{"compound": "rhombohedral indium gallium zinc oxide", "space_group": "R3m, No. 160", "system": "Nb-on-Ga substitution, ordered host, defect in charge state +2", "method": "HSE06", "remark": "its small supercell probably lowers the symmetry", "on-site force constant of Nb (softest direction) [eV/Å²]": 29.5, "on-site force constant of Nb (intermediate direction) [eV/Å²]": 43.4, "on-site force constant of Nb (stiffest direction) [eV/Å²]": 43.4}